When an F atom (bonded to 2 Mo of the surface; F-surface Mo 2.09 to 2.12 Å; one of 2 alike) of reacted NF3 (split into N (on Mo) and 3 × F (on Mo)) on Mo(110), with half a layer of O in threefold hollows (2×1) (coverage 0.89 per nm²) is calculated with r²SCAN ΔSCF on r²SCAN+rVV10 geometries (remark: its lab check passed, but had no case like this; other products may be lower), the F 1s core-level binding energy relative to EF (calibrated against one experimental peak) is 683.79 eV.